Calculated properties

At the r²SCAN molecular dynamics level, the recoil ejection of Mo from the surface of (100) surface of molybdenum, initially bare, with 1.3 sulfur atoms added per square nanometer (0 K, 0.79 nm² cell, one trajectory: Mo kicked outward along the normal with 7.485 eV, 9 Mo-Mo and 1 Mo-S bonds to the surface, 1.42 Å below the topmost atom) shows a surface-normal KE of Mo (t = 160.99 fs) of 0.67 eV and a surface-normal KE of Mo (t = 207.7 fs) of 0.42 eV.